Simulation summary

With PBEsol, at 300 K with vibrations, we obtain for Heusler ScAu₂Al a PBEsol volume at room temperature including vibrational effects of 17.50 Å^3/atom. Calculations on AsTe in Fm-3m with PBEsol, at 300 K with vibrations yield a PBEsol volume at room temperature including vibrational effects of 25.43 Å^3/atom.